Cd4SSeTe2 (P-42m) | LDA | calculated min. direct gap 0.224 eV